r2SCAN predicts that a Zn atom (with a share of the trapped electrons; neighbours O at 1.97, 1.99 and 2.17 Å; nearest metal Ga at 2.66 Å; 1.49 Å from the defect) at an O vacancy (charge 0; the missing O was bonded to 1 Ga and 2 Zn; nearest metals Zn at 1.5 Å, Ga at 1.7 Å, Zn at 1.9 Å, Zn at 3.2 Å and Zn at 3.5 Å) in amorphous InGaZnO<sub>4</sub> cooled from the melt at 3 K/ps (remark: a learned potential made the glass) has a gain of s electrons in the atom's sphere (relative to the same atom without the defect) of 0.05.
r2SCAN gives an In atom (with a share of the trapped electrons; neighbours O at 2.10, 2.10, 2.12 and 2.13 Å; nearest metal In at 2.93 Å; 2.44 Å from the defect) at an O vacancy (charge 0; the missing O was bonded to 2 In and 1 Ga; nearest metals In at 2.0 Å, In at 2.4 Å, Ga at 2.6 Å, Zn at 3.1 Å and In at 3.8 Å) in amorphous In-Ga-Zn oxide (In:Ga:Zn = 1:1:2) (remark: a learned potential made the glass) a gain of s electrons in the atom's sphere (relative to the same atom without the defect) of 0.05.
r2SCAN predicts that an In atom (with a share of the trapped electrons; neighbours O at 2.12, 2.14, 2.30 and 2.37 Å; nearest metal In at 2.87 Å; 1.69 Å from the defect) at an O vacancy holding one H (charge -1; as H on metal; the missing O was bonded to 2 In and 2 Zn; nearest metals In at 1.3 Å, In at 1.7 Å, In at 2.8 Å, Zn at 3.8 Å and Ga at 3.8 Å) in amorphous multicomponent oxide with In, Ga and Zn cations in a mole ratio of 3:1:2 (remark: a learned potential made the glass; metals trap two of the electrons, and in HSE06 such forms are almost never as stable as charge +1) has a gain of s electrons in the atom's sphere (relative to the same atom without the defect) of 0.07.